Computed values

We ran r2SCAN+U on CuF2 (space group #136) and found that its per-atom electron population of the occupied Cu(3d) states is 9.1, its occupied Cu 3d band centre relative to the VBM is -3.04 eV, its per-atom electron population of the occupied F(2p) states is 5.7 and its occupied F 2p band centre relative to the VBM is -3.35 eV.

When LuBiO3 (space group #161) is calculated with DFT (r2SCAN), the per-atom electron population of the occupied Lu(5d) states is 1.2, the occupied Lu 5d band centre relative to the VBM is -2.89 eV, the per-atom electron population of the occupied Lu(4f) states is 14, the occupied Lu 4f band centre relative to the VBM is -1.77 eV, the per-atom electron population of the occupied Bi(6s) states is 1.7 and the occupied Bi 6s band centre relative to the VBM is -8.03 eV.

We ran DFT (r2SCAN) on Sr2Pt4In3Ga (space group #115) and found that its per-atom electron population of the occupied Pt(5d) states is 9.2, its band center ε_5d − EF of occupied Pt states is -3.13 eV, its per-atom electron population of the occupied In(5s) states is 1.3, its band center ε_5s − EF of occupied In states is -5.96 eV, its per-atom electron population of the occupied In(5p) states is 2.2 and its band center ε_5p − EF of occupied In states is -3.09 eV.

We ran DFT (r2SCAN) on Ca2NiZn3Ga4 (space group #115) and found that its per-atom electron population of the occupied Ni(3d) states is 8.9, its band center ε_3d − EF of occupied Ni states is -1.66 eV, its per-atom electron population of the occupied Zn(3d) states is 9.9, its band center ε_3d − EF of occupied Zn states is -7.66 eV, its per-atom electron population of the occupied Ga(4s) states is 1.5 and its band center ε_4s − EF of occupied Ga states is -6.46 eV.

We ran DFT (r2SCAN) on NbMn (space group #221) and found that its per-atom electron population of the occupied Nb(4d) states is 4.3, its band center ε_4d − EF of occupied Nb states is -2.79 eV, its per-atom electron population of the occupied Mn(3d) states is 5.9 and its band center ε_3d − EF of occupied Mn states is -1.91 eV.

When Ti4Sb2P (space group #55) is calculated with DFT (r2SCAN), the per-atom electron population of the occupied P(3p) states is 3.8 and the band center ε_3p − EF of occupied P states is -4.03 eV.

When La15FeGe9 (space group P63mc) is calculated with DFT (r2SCAN), the per-atom electron population of the occupied La(5d) states is 2.0, the band center ε_5d − EF of occupied La states is -1.81 eV, the per-atom electron population of the occupied La(4f) states is 0.2, the band center ε_4f − EF of occupied La states is -1.40 eV, the per-atom electron population of the occupied Fe(3d) states is 7.0 and the band center ε_3d − EF of occupied Fe states is -2.12 eV.

When Cu3Zn4Ga (space group #51) is calculated with DFT (r2SCAN), the per-atom electron population of the occupied Ga(4p) states is 3.4 and the band center ε_4p − EF of occupied Ga states is -4.32 eV.

We ran r2SCAN+rVV10 on YIn2AlS6 (space group #15) and found that its per-atom electron population of the occupied Y(4d) states is 1.6, its per-atom electron population of the occupied In(5s) states is 0.9, its occupied In 5s band centre relative to the VBM is -6.01 eV, its per-atom electron population of the occupied In(5p) states is 1.5, its per-atom electron population of the occupied Al(3p) states is 1.6 and its per-atom electron population of the occupied S(3p) states is 4.7.

We ran DFT (r2SCAN) on LiNdGeO4 (space group #60) and found that its per-atom electron population of the occupied Nd(5d) states is 1.2, its occupied Nd 5d band centre relative to the VBM is -2.49 eV, its per-atom electron population of the occupied Ge(4s) states is 0.6, its occupied Ge 4s band centre relative to the VBM is -6.41 eV, its per-atom electron population of the occupied Ge(4p) states is 1.0 and its occupied Ge 4p band centre relative to the VBM is -3.64 eV.

When ScCoRuGe (space group #216) is calculated with DFT (r2SCAN), the per-atom electron population of the occupied Sc(3d) states is 2.0, the band center ε_3d − EF of occupied Sc states is -2.84 eV, the per-atom electron population of the occupied Co(3d) states is 8.0, the band center ε_3d − EF of occupied Co states is -2.00 eV, the per-atom electron population of the occupied Ru(4d) states is 7.6 and the band center ε_4d − EF of occupied Ru states is -2.75 eV.

When 2H-AgGaO2 is calculated with DFT (r2SCAN), the per-atom electron population of the occupied Ag(4d) states is 9.7, the occupied Ag 4d band centre relative to the VBM is -3.24 eV, the per-atom electron population of the occupied Ga(4s) states is 0.5, the occupied Ga 4s band centre relative to the VBM is -6.50 eV, the per-atom electron population of the occupied Ga(4p) states is 0.7 and the occupied Ga 4p band centre relative to the VBM is -4.49 eV.

When SmPdAs (space group P63mc) is calculated with DFT (r2SCAN), the per-atom electron population of the occupied As(4p) states is 3.9 and the band center ε_4p − EF of occupied As states is -3.78 eV.

We ran DFT (r2SCAN) on EuGd2BeO5 (space group #14) and found that its per-atom electron population of the occupied Gd(4f) states is 7.1, its occupied Gd 4f band centre relative to the VBM is -5.76 eV, its per-atom electron population of the occupied O(2p) states is 4.9 and its occupied O 2p band centre relative to the VBM is -5.47 eV.

We ran DFT (r2SCAN) on CuAuSe4 (space group #11) and found that its per-atom electron population of the occupied Cu(3d) states is 9.7, its occupied Cu 3d band centre relative to the VBM is -2.26 eV, its per-atom electron population of the occupied Au(5d) states is 9.3, its occupied Au 5d band centre relative to the VBM is -4.85 eV, its per-atom electron population of the occupied Se(4p) states is 4.3 and its occupied Se 4p band centre relative to the VBM is -3.68 eV.

We ran DFT (r2SCAN) on Ba2Zn4In3Al (space group #115) and found that its per-atom electron population of the occupied Ba(5p) states is 6.0, its band center ε_5p − EF of occupied Ba states is -13.51 eV, its per-atom electron population of the occupied Zn(3d) states is 10, its band center ε_3d − EF of occupied Zn states is -7.32 eV, its per-atom electron population of the occupied In(5s) states is 1.6 and its band center ε_5s − EF of occupied In states is -5.44 eV.